Formula	Theory	Remark	Result
Mo(110)–rock salt-structured LiCl(001) interface	r²SCAN+rVV10 with HSE06 band edges	-	n-type SBH 3.18 eV
1L TiS$_{3}$ supported on Sn(101)	r²SCAN+rVV10 with HSE06 band edges	this method failed a lab check: a barrier's change between two contacts, against spectra	n-type SBH 0.225 eV; p-type SBH 0.891 eV
film of TiN(100) on cubic C(111)	r²SCAN+rVV10 with HSE06 band edges	this method failed a lab check: a barrier's change between two metals on one substrate	n-type SBH 4.04 eV; p-type SBH 1.27 eV
Fm-3m ZrC(100) on Pm-3m CsPbF3(100)	r²SCAN+rVV10 with HSE06 band edges	this method failed a lab check: a barrier's change between two metals on one substrate	n-type SBH 1.43 eV; p-type SBH 1.33 eV